Simulation summary

Formula; Symmetry; Case; Functional; Remark; Result
a shorted capacitor of polar (Pca21) Hf0.5Zr0.5O2 (111) between Ru(0001) electrodes; -; 6 cation planes thick, ordered alloy, hcp Ru strained to fit the film, abrupt single-domain model, polarization counted from cubic fluorite, with Sc in place of all the outermost cations and 1/2 O removed for each outermost cation at its top interface; PBEsol on r²SCAN+rVV10 geometries; "not checked against measurements; such voltages were far off in lab checks, mostly with the wrong sign"; built-in voltage Vbi (top minus bottom electron barrier, D = 0) 0.25 V
gaseous NbCl5(SMe2); -; name: pentachloro(dimethyl sulfide)niobium; r²SCAN-D4//ωB97X-D3(BJ); "not checked against measurements; DFT may falsely share the charge between the ion's pieces"; first adiabatic ionization energy (cation fragmented but still loosely held together) 8.54 eV
β-Si3N4; P6_3/m, no. 176; Rh_i, charge +1, spin 1, about S6 symmetry, nucleus: Rh with 6 N at 2.46 Å and 6 Si at 2.81 Å, part of the defect and with the most spin; PBEsol on HSE06 geometries; -; Voronoi atomic spin population ρ 1.494 electrons
a shorted capacitor of polar (Pca21) Hf0.5Zr0.5O2 (001) between Si-ended CoSi2(001) electrodes; -; 8 cation planes thick, ordered alloy, fluorite-type CoSi2 strained to fit the film, abrupt single-domain model, polarization counted from cubic fluorite, with 1/2 O added and 1/2 H added for each outermost cation at its top interface, at the bottom electrode; LDA on r²SCAN+rVV10 geometries; "the same calculation in r2SCAN+rVV10 missed its lab check; the electrode is strained by up to 5.1%; an electrode reconstructed; electrons in the film probably pin an interface's barrier; includes any change in the interface's bonding"; change in electron Schottky barrier height on polarization reversal (P away from minus toward the electrode) -0.21 eV
anatase TiO2 (I41/amd) doped with Ce on 1.56% of the Ti sites (4.6×10²⁰ cm⁻³); -; periodic array of neutral dopants, at the undoped r2SCAN lattice, no spin-orbit coupling; TASK on r²SCAN geometries; not checked against measurements; "mean energy of the Ce f level in the conduction band (above the valence band edge) 3.43 eV; bottom of the Ce f level in the conduction band (above the valence band edge) 3.14 eV; top of the Ce f level in the conduction band (above the valence band edge) 3.65 eV; filling of the Ce f level in the conduction band 0.0 %; share on Ce of the Ce f level in the conduction band 75 %"
ordered Hf0.5Zr0.5O2; Pc, no. 7; Si_Hf-O_i pair, polar orthorhombic phase, Hf and Zr in alternate (001) planes, charge +1, spin 1/2, about C1 symmetry, nucleus: O with 1 Si at 1.80 Å, 2 Zr at 2.12 to 2.79 Å and 1 Hf at 2.31 Å, 2.49 Å from the atom with the most spin; r²SCAN on HSE06 geometries; "this charge is never the stable one; in a test radical the isotropic part was over 25% off the all-electron value"; "a_iso(¹⁷O) -4.96 MHz; anisotropic ¹⁷O hyperfine coupling constant b (A∥ = a + 2b) -3.84 MHz"
4H-SiC; P6_3mc, no. 186; Mg_Si-Si_C pair, on the hexagonal site of Si and the quasi-cubic site of C, net spin 1 μB at charge +1 and 0 μB at charge 0, in a metastable form at charge 0; HSE06; "it has rearranged away from the named sites; one charge is never the lowest (negative U); such values missed their lab check"; emission bandwidth at 0 K for electron capture by a center of charge +1 0.38 eV
amorphous Ga-Zn mixed oxide with a molar Ga-to-Zn ratio of 2:1; -; "O atom (neighbours Ga at 1.87 Å (which has 4 O), Ga at 1.89 Å (4 O), Ga at 1.92 Å (3 O); 3.18 Å from the defect) at an O vacancy holding one H (charge 0; as H on metal; the missing O was bonded to 2 Ga and 1 Zn; nearest metals Ga at 1.8 Å, Ga at 2.0 Å, Zn at 2.4 Å, Ga at 3.6 Å and Ga at 3.6 Å)"; HSE06 on r²SCAN geometries; "not checked against measurements; a learned potential made the glass; it may ionize in a larger cell; this form is never the stable one in HSE06"; "Fermi contact coupling A_iso of ¹⁷O -97.0 MHz; smallest-magnitude principal value of the ¹⁷O hyperfine tensor -90.0 MHz; ¹⁷O hyperfine principal value (intermediate in magnitude) -90.0 MHz; principal ¹⁷O hyperfine coupling constant of largest magnitude -112 MHz"
near-interface Si dangling bond backed by three Si, HfSiO4 on Si(001); -; 0.6 Å into the Si from interface 1, the upper (001) face of Si against HfSiO4, total charge 0, reaction: Si-H → H in one of that atom's back bonds; RPBE; "one path at one site in one model; the same calculation in HSE06 missed its lab check"; "ETS − EIS 1.62 eV; reverse activation energy 0.10 eV; reaction energy, ΔE 1.51 eV"
macedonite (PbTiO3); -; Sr_Pb; DD-RSH-CAM; -; "nearest-neighbor Sr-O distance (charge state 0) 2.56 angstrom; Δr(Sr) from the lattice site, q = 0 0.13 angstrom"
Rh segregated to the Σ3(110) twist grain boundary of bcc Mo; -; one solute atom per 0.84 nm²; r2SCAN; not checked against measurements; E_seg^FS (substitutional site in bulk Mo → as-cleaved surface site, negative = bound) -0.93 eV
clean (001) surface of Si0.75Ge0.25, 2×1-reconstructed; -; band of the wag of AsH2 bonded to Si (one mode per cell) at the reacting site after the step AsH3(g) → AsH2* + H* (at the two atoms of one dimer (bare Si and bare Si)), 2.4 nm² cell; rev-vdW-DF2; the product may have lower forms; vibrational frequency in the harmonic approximation 573 1/cm
O-vacancy defect near the interface of an amorphous La2O3 film on amorphous HfO2; -; 4.9 Å into the amorphous La2O3 from interface 1, at a site bonded to 4 La; HISS; "one site in one model; not converged with the cell's size; the same calculation in HSE06 missed its lab check"; (+1/0) charge transition level above the VBM of amorphous La2O3 4.28 eV
elementary step CH3CH2OH* ⟶ CH3CH2O* + H* on a Ru(0001) surface precovered with hexafluoroacetylacetonate at 1.3 nm⁻²; -; 1.59 nm² cell, hfac: hexafluoroacetylacetonate; harmonic transition-state theory on optB88-vdW//rev-vdW-DF2; "the same calculation in rev-vdW-DF2 missed its lab check on clean surfaces' barriers; the barrier may be too high, as the path starts above the reactants' lowest state"; "log10(k1/s⁻¹), forward step, T = 200 °C 2.1; log10(k1/s⁻¹), forward step, T = 300 °C 4.0; log10(k1/s⁻¹), forward step, T = 400 °C 5.4; log₁₀(k_−1/s⁻¹), reverse step, per site with θ = 1 for each reacting adsorbate, T = 300 °C -0.3"
Ge3N4; P6_3/m, no. 176; β-Si3N4-type structure, in tension along [2-1-10], other stresses relaxed; r2SCAN; -; "transverse strain ε_[0001] under an applied tensile strain of 1% -0.1 %; transverse strain ε_[0001] under an applied tensile strain of 2.5% -0.3 %; transverse strain ε_[0001] under an applied tensile strain of 5% -0.5 %; transverse strain ε_[0001] under an applied tensile strain of 7.5% -0.7 %; transverse strain ε_[0001] under an applied tensile strain of 10% -0.9 %; transverse strain ε_[0001] under an applied tensile strain of 12.5% -1.0 %"
α-cristobalite SiO2(101) with 4.9 single silanols per nm²; -; "band of the bend of CH bonded to two C and Hf (mixed with the C-C stretch of CH bonded to two C and Hf; the highest in wavenumber of 6 such; 4 modes per cell) at the reacting site before the step O-Hf(C5H5)2Cl* + H2O → O-Hf(C5H5)2(OH)* + HCl (earlier: HfCp2Cl2 binds at O-H and loses Cl as HCl), 1.6 nm² cell"; PBEsol; not checked against measurements; out-of-plane IR intensity per cell 3.3 km/mol
hydroxylated α-Al2O3(0001), with 15.3 bridging OH per nm²; -; band of the O-H stretch of hydrogen-bonded OH bonded to two Al (one mode per cell) at the reacting site after the step O-H* + Ru(EtCp)2 → O-Ru(EtCp)* + EtCpH, 1.4 nm² cell; PBEsol; the product may have lower forms; average length of the bonds undergoing the stretching vibration 0.977 angstrom
Si–O bond scission in aqueous Si(OSiH3)3-OH, a molecular model of SiO2, by H2O with the aid of HF; -; 3 further explicit waters, etchant at 1 mol/L, associative path; LC-ωPBE-D3(BJ)/SMD//B3LYP-D4; this method missed its lab check; "activation free energy at 25 °C (largest rise from the reactants or any earlier minimum) 82.9 kJ/mol; log10 of the pseudo-first-order Eyring rate constant per bond in s⁻¹ at 25 °C and 1 mol/L etchant -1.7"
the third transition state in the aqueous cleavage of the Ge-Ge bond of Ge(OH)F2-GeH3 (a cluster model of germanium) by water; -; "3 further explicit waters, in pure water, associative path; at this point: H transfer"; ωB97M-V/SMD//B3LYP-D4; -; "intrinsic atomic orbital (IAO) charge on the Ge center 1.94 e; leaving-germanium IAO charge -0.17 e"
silicon-rich a-SiN:H ([H] = 13 at.%, cell composition Si52N56H16); -; one Ar atom, at one cell's bottleneck, in a ring of 6 Si and 4 N atoms, centred 1.83 Å from the nearest atom of the undisturbed glass, closest contact Ar to N 2.42 Å, at the transition state; r²SCAN+rVV10; the glass is a bond-switching model; "highest harmonic frequency of the guest (host atoms fixed) 390 1/cm; 2nd highest harmonic frequency from the guest-only partial Hessian 280 1/cm"
zinc indium gallium oxide ZnInGaO4; R3m; potassium on the zinc site; DD-RSH-CAM; "the carriers may be the host's own; a charge may not be stable; the host's gap may be too wide; this method missed its lab check"; "transition level ε(1+/0) measured from the VBM 1.75 eV; transition level ε(1+/0) measured down from the CBM 2.74 eV"
CCHCC/IrAl(110) adsorption system (Al/Ir-terminated, 15.6 Al/nm² preadsorbed); -; 1.02 nm² cell; RPBE//rev-vdW-DF2; "the same calculation in rev-vdW-DF2 missed its lab check on clean surfaces; an adsorbed state may be short-lived"; "formation energy (reference species: CH4(g), H2(g)) 7.47 eV; change in adsorption energy relative to the clean surface (positive = weaker binding) -0.25 eV"
BAs; F-43m, no. 216; in tension along [221], other stresses relaxed; RPBE; -; "true stress in tension at 1% strain 2.90 GPa; true stress in tension at 2.5% strain 6.94 GPa; true stress in tension at 5% strain 12.8 GPa; true stress in tension at 7.5% strain 17.7 GPa; true stress in tension at 10% strain 21.5 GPa; true stress in tension at 12.5% strain 24.3 GPa"
gas-phase dissociation Zr(NMe2)3(OSiH3)⁺ → Zr(NMe2)3⁺ + SiH3O; -; -; ωB97M-V//ωB97X-D3(BJ); not checked against measurements; D(0 K) 3.96 eV